Calculated properties

clean Ir(111) surface, Ir atom (bonded to 5 C, and to 3 Ir of the surface) of intact adsorbed (1,5-cyclooctadiene)(ethylcyclopentadienyl)iridium, surface coverage 0.63 nm⁻² | RPBE ΔSCF on r2SCAN+rVV10 geometries (remark: not checked against measurements; partly dissociated, with a bond stretched by over 18%; less sure for a transition metal in a compound) | core-level Ir 4f7/2 binding-energy shift (relative to Ir bonded to 9 C in gaseous Ir(EtCp)(cod), after adding the adsorbate-free surface's work function) -0.28 eV